Calculated properties

| compound | symmetry | case | theory | DOS within ~0.2 eV of EF [states/eV per atom] |
|---|---|---|---|---|
| IrPt2 | P-3m1 | (10-10) surface, 16.7 Å film | MS0 | 1.416 |